Simulation summary

formula & symmetry & system & theory & remark & DOS near E$_F$ (about ±0.4 eV) [states/eV per atom] \\
\hline
InGaNAs & P3m1, no. 156 & - & SCAN & - & 0.261 \\
LaYCu$_2$Sb$_4$ & P4mm, no. 99 & zirconium at the lanthanum position ($\mathrm{Zr_{La}}$), 1/4 substitution & r²SCAN+D3(BJ)-ATM & - & 0.245 \\
Ti3C2Ge & P63/mmc & - & DFT-LDA & - & 0.300 \\
TaNb2N3 & P-6m2 & - & TPSS & - & 0.098 \\
Ga$_2$SbBi & R3m, no. 160 & neutral vacancy on the gallium sublattice ($\mathrm{V_{Ga}}$) (next to 3 Bi and 1 Sb), calculated in a cell of 28 atoms & GGA-PBE & - & 0.290 \\
Sn$_2$S$_3$Te & Ima2, no. 46 & neutral interstitial oxygen ($\mathrm{O_{i}}$), calculated in a cell of 24 atoms & r2SCAN meta-GGA & doubtful: the average over energy may be far from the value at the Fermi level itself, and can even change the other way & 0.081 \\
TaMoSe$_4$ & P$\bar{6}$m2, no. 187 & bismuth at the selenium position ($\mathrm{Bi_{Se}}$) (next to 3 Ta), 1/16 substitution & r²SCAN+D3(BJ) & - & 0.275 \\
Hf5TiN6 & P4/mmm & Zr substituting for Hf (site 1 of 3), 20% Zr & DFT-LDA & - & 0.328 \\
CaHfIrZn & F$\bar{4}$3m, no. 216 & - & DFT-LDA & - & 0.558 \\
TaNbRe$_2$Si$_8$ & P$\bar{1}$, no. 2 & - & GGA-PBEsol & - & 0.213 \\
S-phase MgCuAl$_2$ & - & - & WC & - & 0.267 \\
Ca2As5P & Cm & - & TPSS & - & 0.092 \\